Simulation summary

At the r²SCAN level, LiVH3 (R-3c) shows a largest atomic moment of 1.72 μB, a magnetisation of 0.00 T and a lead of parallel spins over the best other order of -251 meV per magnetic atom.
At the r2SCAN+rVV10 level, TlHgF3 (Pm-3m) shows a magnetic moment of 0.00 μB per atom.